Simulation summary

## GaAs (F-43m) with Bi on 6.25% of the As sites (1.4×10²¹ cm⁻³), periodic array of neutral dopants, at the undoped r2SCAN lattice, site symmetry -43m
DFT-r2SCAN results
remark: not checked against measurements
mean nearest-neighbor distance of Bi: 2.633 Å
displacement of Bi from the lattice site: 0.00 Å
mean nearest-neighbor distance of the replaced atom in the undoped host: 2.454 Å